Simulation summary

[TASK] magnesium nitride (Mg₃N₂) in R3̄c, rhombohedral, +1% [0001] uniaxial strain: calculated Eg = 2.70 eV; vs experiment: unstrained Mg3N2 (anti-bixbyite, Ia-3): band gap = 2.8 eV
[rev-vdW-DF2] ordered ZrS₁.₅Se₀.₅ in P3m1, trigonal: electronic DOS in a window of about ±0.2 eV centered on the Fermi energy = 0.267 states/eV per atom